[rev-vdW-DF2] Sn2NF (space group Pmn21), -1% uniaxial strain along [100]: ΔE vs. the undeformed cell = 0.537 meV/atom, uniaxial stress (+ tensile, − compressive) = -0.739 GPa
[SevenNet-0 (machine-learned potential)] Na₃Cl₂Br (space group P-6m2), +1.5% biaxial strain parallel to (0001): ΔE vs. the undeformed cell = 1.591 meV/atom, mean in-plane normal stress in the tension-positive convention = 0.676 GPa